Calculations on Pt(CH2CHCH2)2 adsorbed on Si-terminated PtSi(011) (axes b < a < c) carrying 15.8 preadsorbed Si per nm² (1.58 nm² cell) with rev-vdW-DF2 (remark: the surface itself rearranges; the search may have missed a lower arrangement of the layer) yield a shortest Pt-Si distance (adsorbate Pt, surface Si) of 2.34 angstrom, a shortest C-Si distance (adsorbate C, surface Si) of 1.94 angstrom, a longest Pt-C bond length in the adsorbate of 2.42 angstrom and a longest carbon-carbon bond length in the adsorbate of 1.50 angstrom.